1. La6UO12 (R-3): HSE06 net moment 0.0 μB/atom
2. beta-SrSi$_2$ (I4$_1$/amd): r²SCAN net moment 0.0 μB/atom
3. BaZn$_2$(AsO$_4$)$_2$ (P2$_1$/c): r²SCAN net moment 0.0 μB/atom
4. Cr$_2$B (I4/mcm): revTPSS net moment 0.0 μB/atom